{"formula": "CRuTi", "sg": "Pmn21", "xc": "GGA-PBEsol", "electron-phonon coupling strength λ": 0.430, "300 K electron mean free path [nm]": 3.084}
{"formula": "ordered Ba0.5Sr0.5In0.75Ga0.25Al", "sg": "I4mm", "xc": "r2SCAN+D3(BJ)+SOC", "remark": "doubtful: it includes the strain energy of another functional's geometry", "formation enthalpy [eV atom⁻¹]": -0.4}